First-principles data

Tl₂PtBr₂Cl₂ (Pmm2) by r2SCAN with spin–orbit coupling => valence-band spin splitting 0.00 meV, linear-in-k valence-band spin-splitting parameter 0.06 eV Å, conduction-band spin splitting 0.00 meV
Li₂MnSnO₄ (I4̄m2) by r2SCAN+U => electron effective mass in the ab plane 0.40 m_0, effective mass of electrons along the crystallographic c axis 0.42 m_0
TiTa2Rh5 (Pbam) by r2SCAN meta-GGA => absolute value of the nuclear quadrupole coupling constant of tantalum 251 MHz, highest ν_NQR(Ta) 53.7 MHz
BaSrIrO₄ (I4mm) by r2SCAN meta-GGA => formation enthalpy -2.14 eV/atom